An F atom (bonded to Ta, and to Ti of the surface; one of 4 alike) of intact adsorbed TaF5 on clean TiN(100) (surface concentration Γ = 0.86 nm⁻²) was studied in r²SCAN ΔSCF on r²SCAN+rVV10 geometries (remark: not checked against measurements), where its ΔE<sub>B</sub>(F 1s) + Φ(adsorbate-free surface), relative to the average over 5 F bonded to Ta in gaseous TaF<sub>5</sub> equals -4.48 eV, its initial-state part of the F 1s shift (relative to F bonded to Ta in gaseous TaF5, a mean over 5 such atoms, after adding the adsorbate-free surface's work function) equals -1.70 eV and its final-state (screening) part of the F 1s shift (relative to F bonded to Ta in gaseous TaF5, a mean over 5 such atoms, after adding the adsorbate-free surface's work function) equals -2.78 eV. An F atom (bonded to W; F-W 1.87 Å) of intact adsorbed WF6 on bare Al(111) (coverage 0.91 per nm²) was studied in PBEsol ΔSCF on r²SCAN+rVV10 geometries (remark: not checked against measurements; partly dissociated, with a bond stretched by over 18%; at best metastable, as a reacted form is lower), where its F 1s binding energy shift relative to F bonded to W in gas-phase WF<sub>6</sub> (work function of the adsorbate-free surface added) equals -5.01 eV. Ti on Si's site next to interstitial F in 4H-SiC [P63mc] (4H polytype, charge -1, on the Si site with 4 C at 1.89 to 1.90 Å, atom: F with 2 Si at 1.88 Å, 1 Ti at 1.92 Å and 6 C at 2.26 to 2.34 Å, part of the defect) was studied in HSE06 ΔSCF on r²SCAN geometries (remark: such values missed their lab check, which had only other elements), where its F 1s core-level binding energy shift relative to substitutional F on the C site in charge state +1 equals -2.75 eV. Within r²SCAN ΔSCF on r²SCAN+rVV10 geometries, an F atom (bonded to 2 La of the surface) of reacted ClF3 (split into ClF (on La) and 2 × F (on La)) on bare hexagonal La2O3(0001) (coverage 0.83 per nm²) (remark: not checked against measurements; other products may be lower; a little less sure, as it converged slowly) is found to have a F 1s binding energy shift with respect to the mean F bonded to Cl in the free ClF<sub>3</sub> molecule (3 atoms) of -4.58 eV and a fluorine 1s shift, final-state (screening) part, relative to F bonded to Cl in gaseous ClF<sub>3</sub>, averaged over 3 such atoms of -1.75 eV. An F atom (in C5HF6O2; bonded to C; one of 6 alike) of reacted hexafluoroacetylacetone (enol) (split into C5HF6O2 (on In) and H (on O)) on In<sub>2</sub>O<sub>3</sub>(111) (bixbyite, hydroxylated, bridging OH: 3.4 nm⁻²) (surface concentration Γ = 0.56 nm⁻²) was studied in HSE06 ΔSCF on r²SCAN+rVV10 geometries (remark: not checked against measurements; other products may be lower), where its core-level F 1s binding-energy shift relative to F bonded to C in gaseous Hhfac, a mean over 6 such atoms equals -1.93 eV. Within HSE06 ΔSCF on r²SCAN+rVV10 geometries, an F atom (in F3S, which has no bond to the surface; bonded to S; F-S 1.57 Å; one of 2 alike) of reacted SF6 (split into F3S (with no bond to the surface), F (on In), F (on As) and F (on Ga)) on bare In0.5Ga0.5As(110) (coverage 0.69 per nm²) (remark: not checked against measurements; the alloy is an ordered stand-in; other products may be lower; less sure, as electrons probably drifted into a level that the hole pulls down; a charge-transfer final state, so the main line may lie higher) is found to have a F 1s binding energy minus that of F bonded to S in gaseous SF<sub>6</sub> of -1.81 eV. Within HSE06 ΔSCF on r²SCAN+rVV10 geometries, an F atom (bonded to Si of the surface) of reacted SiF4 (split into F3Si (on Ge) and F (on Si)) on buckled-dimer Si<sub>0.5</sub>Ge<sub>0.5</sub>(100)p(2×2) surface without adsorbates (surface concentration Γ = 0.82 nm⁻²) (remark: not checked against measurements; one random arrangement of the alloy; other products may be lower) is found to have a F 1s binding energy minus that of F bonded to Si in gaseous SiF<sub>4</sub> of -4.30 eV. Within HSE06 ΔSCF on r²SCAN+rVV10 geometries, an F atom (bonded to C; one of 2 alike) of intact adsorbed CF2 on bare α-Al2O3(0001) (coverage 0.73 per nm²) (remark: not checked against measurements; at best metastable, as a reacted form is lower; less sure, as electrons probably drifted into a level that the hole pulls down) is found to have a F 1s binding energy minus that of F bonded to C in gaseous CF<sub>2</sub> of -1.75 eV. An F atom (bonded to Si, and to Hf of the surface; one of 3 alike) of intact adsorbed SiF4 on amorphous HfO2 with 6.7 F per nm² (coverage 0.84 per nm²) was studied in r²SCAN ΔSCF on r²SCAN+rVV10 geometries (remark: not checked against measurements; one small patch, and a learned potential made the glass; the surface is metastable, as it has a lower form; a bond of the surface opens), where its F 1s binding energy minus that of F bonded to Si in gaseous SiF<sub>4</sub> equals -2.71 eV, its initial-state contribution to the fluorine 1s chemical shift from fluorine bonded to silicon in SiF<sub>4</sub> vapour equals -0.53 eV and its final-state contribution to the F 1s core-level shift relative to F bonded to Si in gas-phase SiF<sub>4</sub> equals -2.18 eV. An F atom (in FN; bonded to N, and to Mg of the surface) of reacted NF3 (split into FN (on Mg and O) and 2 × F (on Mg)) on clean MgO(100) (surface concentration Γ = 0.71 nm⁻²) was studied in r²SCAN ΔSCF on r²SCAN+rVV10 geometries (remark: not checked against measurements; other products may be lower; less sure, as electrons probably drifted into a level that the hole pulls down), where its F 1s binding energy minus that of F bonded to N in gaseous NF<sub>3</sub> equals -5.31 eV and its final-state contribution to the F 1s core-level shift relative to F bonded to N in gas-phase NF<sub>3</sub> equals -2.67 eV. Within HSE06 ΔSCF on r²SCAN geometries, the (Si<sub>Ge</sub> + F<sub>O</sub>) complex in α-quartz germania [#152] (charge +1, atom: F with 1 Si at 1.59 Å, part of the defect) (remark: such values missed their lab check, which had only other elements) is found to have a F 1s core-level binding energy shift relative to substitutional F on the O site in charge state +1 of -1.45 eV. An F atom (bonded to S; one of 5 alike) of intact adsorbed SF6 on monoclinic ZrO<sub>2</sub>(-111) hydroxylated to 4.5 bridged OH groups/nm² (surface concentration Γ = 0.75 nm⁻²) was studied in PBEsol ΔSCF on r²SCAN+rVV10 geometries (remark: not checked against measurements; less sure, as electrons probably drifted into a level that the hole pulls down), where its F 1s binding energy minus that of F bonded to S in gaseous SF<sub>6</sub> equals -1.28 eV. Within PBEsol ΔSCF on r²SCAN+rVV10 geometries, an F atom (bonded to C; one of 6 alike) of intact adsorbed hexafluoroacetylacetone (enol) on bare Ir(111) (coverage 0.98 per nm²) (remark: not checked against measurements) is found to have a core-level F 1s binding-energy shift (relative to F bonded to C in gaseous Hhfac, a mean over 6 such atoms, after adding the adsorbate-free surface's work function) of -1.94 eV. Within HSE06 ΔSCF on r²SCAN geometries, the (V<sub>Si</sub> + F<sub>O</sub>) complex in zircon-type hafnium orthosilicate (charge -3, atom: F with 2 Hf at 2.02 to 2.21 Å and 2 O at 2.38 to 2.58 Å, part of the defect) (remark: such values missed their lab check, which had only other elements) is found to have a F 1s core-level binding energy shift relative to substitutional F on the O site in charge state +1 of -4.48 eV. The (V<sub>Be</sub> + F<sub>O</sub>) complex in bromellite (beryllia) (charge -1, atom: F with 3 Be at 1.68 to 1.70 Å, part of the defect) was studied in PBEsol ΔSCF on r²SCAN geometries (remark: such values missed their lab check, which had only other elements), where its F 1s core-level binding energy shift relative to substitutional F on the O site in charge state +1 equals -1.52 eV. Within r²SCAN ΔSCF on r²SCAN+rVV10 geometries, an F atom (in F3S, which has no bond to the surface; bonded to S; F-S 1.53 Å) of reacted SF6 (split into F3S (with no bond to the surface), 2 × F (on In) and F (on P)) on clean InP(110) (surface concentration Γ = 0.68 nm⁻²) (remark: not checked against measurements; other products may be lower; less sure, as electrons probably drifted into a level that the hole pulls down; a charge-transfer final state, so the main line may lie higher) is found to have a F 1s binding energy minus that of F bonded to S in gaseous SF<sub>6</sub> of -1.61 eV and a final-state contribution to the F 1s core-level shift relative to F bonded to S in gas-phase SF<sub>6</sub> of -2.45 eV. An F atom (bonded to Ta, and to Si of the surface) of intact adsorbed TaF5 on bare Si(100) in the p(2×2) buckled-dimer reconstruction (surface concentration Γ = 0.85 nm⁻²) was studied in PBEsol ΔSCF on r²SCAN+rVV10 geometries (remark: not checked against measurements; partly dissociated, with a bond stretched by over 18%), where its F 1s binding energy shift with respect to the mean F bonded to Ta in the free TaF<sub>5</sub> molecule (5 atoms) equals -1.91 eV. An F atom (bonded to Si of the surface) of reacted hexafluorobutadiene (split into C2F3 (on N and Si), C2F2 (on N and Si) and F (on Si)) on bare β-Si3N4(0001) (coverage 0.67 per nm²) was studied in r²SCAN ΔSCF on r²SCAN+rVV10 geometries (remark: not checked against measurements; the surface is metastable, as it has a lower form; other products may be lower), where its F 1s CLS relative to the F atom bonded to C in gas-phase C<sub>4</sub>F<sub>6</sub>, d(F–C) 1.31 Å equals -3.25 eV, its initial-state part of the F 1s shift (relative to F bonded to C in gaseous C4F6, F-C 1.31 Å) equals -2.03 eV and its final-state (screening) part of the F 1s shift (relative to F bonded to C in gaseous C4F6, F-C 1.31 Å) equals -1.22 eV. Within r²SCAN ΔSCF on r²SCAN+rVV10 geometries, an F atom (bonded to Ge of the surface; 0.1 Å above the adsorbate-free surface's top heavy atom) of reacted ClF3 (split into ClF (on H) and 2 × F (on Ge)) on Ge(100)-(2×1):H with H–Ge–Ge–H dimers (surface concentration Γ = 0.78 nm⁻²) (remark: not checked against measurements; other products may be lower) is found to have a F 1s binding energy shift with respect to the mean F bonded to Cl in the free ClF<sub>3</sub> molecule (3 atoms) of -4.49 eV, an initial-state contribution to the F 1s core-level shift relative to F bonded to Cl in gaseous ClF<sub>3</sub>, a mean over 3 such atoms of -2.32 eV and a fluorine 1s shift, final-state (screening) part, relative to F bonded to Cl in gaseous ClF<sub>3</sub>, averaged over 3 such atoms of -2.17 eV. An F atom (bonded to Ga of the surface; F-surface Ga 1.78 Å) of reacted SF6 (split into F3S (on N), F (on N) and 2 × F (on Ga)) on clean GaN(10-10) (surface concentration Γ = 1.01 nm⁻²) was studied in PBEsol ΔSCF on r²SCAN+rVV10 geometries (remark: not checked against measurements; other products may be lower), where its F 1s binding energy minus that of F bonded to S in gaseous SF<sub>6</sub> equals -6.07 eV. An F atom (in F4W; bonded to W; accepting an H bond from O; one of 2 alike) of the adsorbed product of the step O-H* + O-WF5* → (O)2WF4* + HF (earlier: WF6 binds at O-H and loses F as HF) on (101)-oriented α-cristobalite SiO<sub>2</sub> with a single-silanol surface concentration of 4.9 × 10¹⁴ cm⁻² (surface concentration Γ = 0.61 nm⁻²) was studied in r²SCAN ΔSCF on r²SCAN+rVV10 geometries (remark: not checked against measurements; the product may have lower forms; less sure, as electrons probably drifted into a level that the hole pulls down), where its F 1s binding energy minus that of F bonded to W in gaseous WF<sub>6</sub> equals -1.50 eV and its final-state contribution to the F 1s core-level shift relative to F bonded to W in gas-phase WF<sub>6</sub> equals -0.95 eV. An F atom (bonded to S, and to Rh of the surface; one of 2 alike) of intact adsorbed SF4 on adsorbate-free Rh(111) (surface concentration Γ = 1.01 nm⁻²) was studied in RPBE ΔSCF on r²SCAN+rVV10 geometries (remark: not checked against measurements), where its E<sub>B</sub>(F 1s) plus adsorbate-free surface work function, minus E<sub>B</sub> of F bonded to S in gaseous SF<sub>4</sub> (F–S 1.66 Å) equals -3.79 eV. An F atom (in F5W; bonded to W) of the adsorbed product of the step O-H* + WF6 → O-WF5* + HF on hydroxylated wurtzite ZnO(10-10), with 3.0 terminal OH, 3.0 bridging OH and 3.0 H2O per nm² (coverage 0.75 per nm²) was studied in r²SCAN ΔSCF on r²SCAN+rVV10 geometries (remark: not checked against measurements; the product may have lower forms; less sure, as electrons probably drifted into a level that the hole pulls down), where its F 1s binding energy minus that of F bonded to W in gaseous WF<sub>6</sub> equals -3.61 eV and its final-state contribution to the F 1s core-level shift relative to F bonded to W in gas-phase WF<sub>6</sub> equals -1.09 eV.